First-principles data

WN (Pm-3m), Na on W's site, rich limits set by the pure elements or spontaneous vacancies, ignoring other compounds; optB86b-vdW on r²SCAN geometries (remark: not checked against measurements); dissolution energy of Na from bulk Na (W-rich) 3.58 eV; dissolution energy of Na from bulk Na (N-rich) 2.50 eV
Ta5N6 (tantalum nitride) (P63/mcm, hexagonal), interstitial Na atom (Na_i); PBEsol on r²SCAN geometries (remark: not checked against measurements); dissolution energy of Na, referenced to bulk Na 0.51 eV
amorphous Sc2O3 with one added Ir atom, charge +1, Fermi level at mid-gap, mean over cells' lowest sites; r²SCAN+rVV10 on r²SCAN geometries (remark: not checked against measurements; a learned potential made the glass); dissolution energy relative to bulk Ir 2.68 eV; solution energy relative to an isolated Ir atom -4.89 eV
an extra Ge atom in amorphous AlN, charge +1, Fermi level at mid-gap, mean over cells' lowest sites; DD-PBE0 on r²SCAN geometries (remark: not checked against measurements; a learned potential made the glass; charge or spin leaves the guest in some cells); solution energy relative to an isolated Ge atom -1.65 eV
WSi2 (I4/mmm), Fe on W's site; PBEsol on r²SCAN geometries (remark: not checked against measurements; may not be converged with the cell's size); heat of solution of iron (references: bulk Fe and bulk W) 0.97 eV
TaN (tantalum nitride) (P-6m2, hexagonal), interstitial Br atom (Br_i), most stable site, Br takes a site of N and pushes that atom out, Br next to 6 N and 6 Ta, host N displaced off the lattice sites, Br taken from HBr with release of H2; r²SCAN+rVV10 on rescaled r²SCAN geometries (remark: not checked against measurements; the small cell strains the interstitial, raising its energy); heat of solution without zero-point correction 12.23 eV; E_sol incl. r2SCAN ZPE 12.26 eV
amorphous Ru50Zr50 with one added Sn atom, relaxed from the largest voids, mean over sites; PBEsol on r²SCAN geometries (remark: not checked against measurements; a learned potential made the glass); dissolution energy relative to bulk Sn -0.43 eV
amorphous HfO2 with one added Pt atom, charge +1, Fermi level at mid-gap, mean over cells' lowest sites; HSE06 on r²SCAN geometries (remark: not checked against measurements; a learned potential made the glass; the glass settled further in some cells); solution energy relative to an isolated Pt atom -2.27 eV
non-crystalline MgSiO3, one N2 molecule, at one cell's lowest site, centred 2.3 Å from the nearest atom of the undisturbed glass, closest contact N to Mg 2.39 Å; rev-vdW-DF2 on r²SCAN+rVV10 geometries (remark: not checked against measurements; a learned potential made the glass; bonds of the glass change); solution energy E_sol (gas-phase reference, negative = bound) 0.58 eV
RhSi (Pnma), Nb on Rh's site; RPBE on r²SCAN geometries (remark: not checked against measurements; may not be converged with the cell's size); heat of solution of niobium (references: bulk Nb and bulk Rh) 1.79 eV
Ti2AlN (titanium aluminum nitride) (P63/mmc, hexagonal), substitutional Na on the Ti site (Na_Ti); optB86b-vdW on r²SCAN geometries (remark: not checked against measurements); heat of solution of sodium (references: bulk Na and bulk Ti) 3.40 eV
TiN (Fm-3m), Bi on Ti's site, rich limits set by the pure elements or spontaneous vacancies, ignoring other compounds; optB86b-vdW on r²SCAN geometries (remark: not checked against measurements); dissolution energy of Bi from bulk Bi (Ti-rich) 8.57 eV; dissolution energy of Bi from bulk Bi (N-rich) 6.06 eV
WC (tungsten carbide) (P-6m2, hexagonal), substitutional Cd on the C site (Cd_C); RPBE on r²SCAN geometries (remark: not checked against measurements); solution energy of Cd relative to bulk Cd and diamond 11.07 eV
TiSi2 (titanium silicide) (Fddd, orthorhombic), substitutional Y on the Si site (Y_Si), rich limits set by the pure elements or spontaneous vacancies, ignoring other compounds; optB86b-vdW on r²SCAN geometries (remark: not checked against measurements); dissolution energy of Y from bulk Y (Ti-rich) 1.27 eV; dissolution energy of Y from bulk Y (Si-rich) 2.09 eV
ZrB2 (P6/mmm), Ta on Zr's site; optB86b-vdW on r²SCAN geometries (remark: not checked against measurements; may not be converged with the cell's size); heat of solution of tantalum (references: bulk Ta and bulk Zr) 0.98 eV
Mo2N (molybdenum nitride) (I41/amd, tetragonal), interstitial Mg atom (Mg_i); RPBE on r²SCAN geometries (remark: not checked against measurements; the host's order may not be its lowest; the perfect host can distort, which makes this less sure); dissolution energy of Mg, referenced to bulk Mg 5.43 eV
ZrC (Fm-3m), O trapped at a vacancy of C, O next to 6 Zr, including the vacancy's formation, O taken from O2 gas, removed C referred to the pure element; r²SCAN+rVV10 on rescaled r²SCAN geometries (remark: not checked against measurements); heat of solution without zero-point correction -4.82 eV; E_sol incl. r2SCAN ZPE -4.80 eV
amorphous Na2Si2O5 with one added Zn atom, charge +2, Fermi level at mid-gap, mean over cells' lowest sites; PBEsol on r²SCAN geometries (remark: not checked against measurements; a learned potential made the glass); dissolution energy relative to bulk Zn 0.29 eV; solution energy relative to an isolated Zn atom -1.29 eV
Ti2AlC (P63/mmc), Nb on Al's site; r²SCAN (remark: not checked against measurements); heat of solution of niobium (references: bulk Nb and bulk Al) 1.76 eV
Au-Al compound AuAl2 (Fm-3m, cubic), substitutional Sn on the Au site (Sn_Au); PBEsol on r²SCAN geometries (remark: not checked against measurements); heat of solution of tin (references: bulk Sn and bulk Au) 2.09 eV
Ti5Si3 (P63/mcm), interstitial Br, most stable site, Br next to 6 Ti, Br taken from Br2 gas; r²SCAN (remark: not checked against measurements); heat of solution without zero-point correction -0.23 eV; solution energy E_sol including zero-point energy -0.20 eV
Nb2N (niobium nitride) (P-31m, trigonal), F bound to the N vacancy, the lowest of the inequivalent N sites, F next to 6 Nb, including the vacancy's formation, F taken from F2 gas, removed N referred to the pure element; PBEsol on rescaled r²SCAN geometries (remark: not checked against measurements); heat of solution without zero-point correction 2.34 eV; E_sol incl. r2SCAN ZPE 2.36 eV
TaB2 (tantalum boride) (P6/mmm, hexagonal), interstitial Mo atom (Mo_i); r²SCAN (remark: not checked against measurements; the ideal crystal is unstable in this method; it pushes an atom of B off its site); dissolution energy of Mo, referenced to bulk Mo 9.44 eV
ZrN (zirconium nitride) (Fm-3m, cubic), substitutional Mg on the Zr site (Mg_Zr), rich limits set by the pure elements or spontaneous vacancies, ignoring other compounds; optB86b-vdW on r²SCAN geometries (remark: not checked against measurements); dissolution energy of Mg from bulk Mg (Zr-rich) 1.01 eV; dissolution energy of Mg from bulk Mg (N-rich) -1.81 eV
IrSi (iridium silicide) (Pnma, orthorhombic), substitutional Mg on the Si site (Mg_Si), rich limits set by the pure elements or spontaneous vacancies, ignoring other compounds; PBEsol on r²SCAN geometries (remark: not checked against measurements); dissolution energy of Mg from bulk Mg (Ir-rich) 0.22 eV; dissolution energy of Mg from bulk Mg (Si-rich) 1.68 eV
amorphous TeO2 with one added Mo atom, charge +4, Fermi level at mid-gap, mean over cells' lowest sites; HSE06 on r²SCAN geometries (remark: not checked against measurements; a learned potential made the glass); solution energy relative to an isolated Mo atom -6.24 eV
Pd2Si (P-62m), interstitial Cl, most stable site, Cl next to 9 Pd and 2 Si, host Si displaced off the lattice sites, Cl taken from Cl2 gas; r²SCAN+rVV10 on rescaled r²SCAN geometries (remark: not checked against measurements); heat of solution without zero-point correction 2.09 eV; E_sol incl. r2SCAN ZPE 2.11 eV
Nb-Al compound NbAl3 (I4/mmm, tetragonal), substitutional Na on the Nb site (Na_Nb); RPBE on r²SCAN geometries (remark: not checked against measurements); heat of solution of sodium (references: bulk Na and bulk Nb) 3.13 eV
MoC (molybdenum carbide) (P-6m2, hexagonal), substitutional Rh on the C site (Rh_C); optB86b-vdW on r²SCAN geometries (remark: not checked against measurements); solution energy of Rh relative to bulk Rh and diamond 6.38 eV
Ru-Al compound RuAl (Pm-3m, cubic), substitutional Os on the Al site (Os_Al); RPBE on r²SCAN geometries (remark: not checked against measurements); heat of solution of osmium (references: bulk Os and bulk Al) 2.02 eV
Ti2N (titanium nitride) (P42/mnm, tetragonal), interstitial Fe atom (Fe_i); PBEsol on r²SCAN geometries (remark: not checked against measurements); dissolution energy of Fe, referenced to bulk Fe 3.13 eV